Calculated properties

formula, space group, system, method, result
Pd2Al3, P-3m1, "free-standing 0.97 nm diameter [0001] nanowire, 24 atoms per repeat, as Al14Pd10", r²SCAN, fractional coordination loss 1 − ⟨Z⟩/Z_bulk of the ideal cut (neighbors within 3.08 Å) 25 %; fraction of undercoordinated atoms in the ideal bulk-cut structure 75 %
Mo, Im3̄m, "free-standing [110] nanowire (d = 0.42 nm), 4 atoms in one repeat length", r²SCAN, fractional coordination loss 1 − ⟨Z⟩/Z_bulk of the ideal cut (neighbors within 3.28 Å) 64 %; fraction of undercoordinated atoms in the ideal bulk-cut structure 100 %
TaSi₂, P6₂22, "free-standing [101̄0] nanowire (d = 0.82 nm), 30-atom Ta₁₀Si₂₀ repeat unit", r²SCAN, fractional coordination loss 1 − ⟨Z⟩/Z_bulk of the ideal cut (neighbors within 3.13 Å) 28 %; fraction of undercoordinated atoms in the ideal bulk-cut structure 80 %
AlNb₃, Pm3̄n, "free-standing [111] nanowire (d = 0.45 nm), 8-atom Al₂Nb₆ repeat unit", r²SCAN, fractional coordination loss 1 − ⟨Z⟩/Z_bulk of the ideal cut (neighbors within 3.49 Å) 63 %; fraction of undercoordinated atoms in the ideal bulk-cut structure 100 %